{"compound": "HgSbP", "space_group": "#156", "method": "DFT-PBEsol", "single-crystal elastic constant C13 [GPa]": 35.75, "single-crystal elastic constant C33 [GPa]": 55.97, "single-crystal elastic constant C44 [GPa]": 18.36, "ν_H": 0.328, "isotropic aggregate V_P [km s⁻¹]": 2.904, "v_t (polycrystal) [km s⁻¹]": 1.471}
{"compound": "calcium zirconate", "space_group": "#161", "method": "DFT-PBEsol", "single-crystal elastic constant C13 [GPa]": 97.91, "single-crystal elastic constant C33 [GPa]": 198.4, "single-crystal elastic constant C44 [GPa]": 75.70, "ν_H": 0.289, "isotropic aggregate V_P [km s⁻¹]": 7.467, "v_t (polycrystal) [km s⁻¹]": 4.068}
{"compound": "TaAgAl", "space_group": "#107", "method": "DFT-HSE06", "single-crystal elastic constant C13 [GPa]": 131.5, "single-crystal elastic constant C33 [GPa]": 132.7, "single-crystal elastic constant C44 [GPa]": 92.93, "ν_H": 0.346, "isotropic aggregate V_P [km s⁻¹]": 4.393, "v_t (polycrystal) [km s⁻¹]": 2.132}
{"compound": "ordered AlP₀.₂₅As₀.₂₅Sb₀.₅", "space_group": "#115", "method": "DFT-PBEsol", "single-crystal elastic constant C13 [GPa]": 48.44, "single-crystal elastic constant C33 [GPa]": 95.44, "single-crystal elastic constant C44 [GPa]": 43.59, "ν_H": 0.273, "theoretical Vickers hardness (H_v, empirical model) [GPa]": 5.219, "isotropic aggregate V_P [km s⁻¹]": 5.415}